Calculated properties

Task: estimate the r2SCAN+rVV10 result for a film of bcc Mo(100) on monoclinic BiScO3(010).
Answer: interfacial dipole -0.28 eV

Q: What does r2SCAN+rVV10 give for a film of rhombohedral Sb2TeSe2(0001) on tetragonal SrO2(001)?
A: The interfacial dipole is 0.14 eV.

Q: What does r2SCAN+rVV10 give for P3121 IrGe4(0001) on P-3m1 Hf2N2S(0001)?
A: The interfacial dipole is 0.36 eV.

Task: estimate the r2SCAN+rVV10 result for a film of tetragonal MgSiAs2(001) on tetragonal AlInP2(001) [zincblende (100)], lattice match 3.
Answer: interfacial dipole -0.29 eV

Q: What does r2SCAN+rVV10 give for 1L-PbBi2Te4/1L-WS2?
A: The interfacial dipole is -0.041 eV.

Task: estimate the r2SCAN+rVV10 result for I-42d ZnGeAs2(100) on I-42d ZnSiAs2(100), fit 3.
Answer: interfacial dipole -0.62 eV

Task: estimate the r2SCAN+rVV10 result for I-42d MgGeAs2(001) on P-4m2 AlInAs2(001) [zincblende (100)].
Answer: interfacial dipole -0.35 eV

Task: estimate the r2SCAN+rVV10 result for a film of monoclinic V2O5(001) on hexagonal InN(0001)A.
Answer: interfacial dipole 2.38 eV

Task: estimate the r2SCAN+rVV10 result for Fd-3m YRh2(100) on P-43m Cu3VS4(100).
Answer: interfacial dipole -0.87 eV

Task: estimate the r2SCAN+rVV10 result for a film of rhombohedral Ni3S2(10-11) on monoclinic B4C(010).
Answer: interfacial dipole -0.33 eV

Q: What does r2SCAN+rVV10 give for Bi2Te2Se on PtO2?
A: The interfacial dipole is -0.308 eV.

Q: What does r2SCAN+rVV10 give for P-4m2 Si3Ge(112) [diamond structure (110)] on F-43m CuCl(110)?
A: The interfacial dipole is 0.03 eV.

Q: What does r2SCAN+rVV10 give for a film of hexagonal LiPd(10-10) on orthorhombic Sb2Se3(100)?
A: The interfacial dipole is -1.62 eV.

Task: estimate the r2SCAN+rVV10 result for a film of orthorhombic Pd3S(001) on orthorhombic Ca2Ga2O5(010).
Answer: interfacial dipole 0.25 eV

Q: What does r2SCAN+rVV10 give for P42/mnm TiO2(101) on P42/m La2Pd2O5(110)?
A: The interfacial dipole is 1.63 eV.

Q: What does r2SCAN+rVV10 give for 1L-GeS/1L-WSi2N4?
A: The interfacial dipole is 0.218 eV.

Task: estimate the r2SCAN+rVV10 result for a film of cubic CdS(111)A on cubic GaAs(111)B, lattice match 3.
Answer: interfacial dipole -0.85 eV

Q: What does r2SCAN+rVV10 give for I-42d ZnGeAs2(100) on I-42d CdSnP2(100), fit 2?
A: The interfacial dipole is 0.76 eV.

Q: What does r2SCAN+rVV10 give for a film of monoclinic Lu2SiO5(11-1) on cubic InSb(111)A?
A: The interfacial dipole is -1.02 eV.

Task: estimate the r2SCAN+rVV10 result for a film of cubic Fe(111) on cubic Si(111).
Answer: interfacial dipole -0.41 eV

Q: What does r2SCAN+rVV10 give for a film of hexagonal TaB2(0001) on HfO2(010) (Pbca)?
A: The interfacial dipole is 0.46 eV.

Task: estimate the r2SCAN+rVV10 result for a film of bcc Ra(100) on SiO2(100) (I-42d).
Answer: interfacial dipole -0.87 eV

Q: What does r2SCAN+rVV10 give for a film of rhombohedral B(10-11) on orthorhombic Ca2Ge(100)?
A: The interfacial dipole is 2.50 eV.

Task: estimate the r2SCAN+rVV10 result for a film of cubic YPd3(110) on trigonal SiO2(01-11).
Answer: interfacial dipole -1.12 eV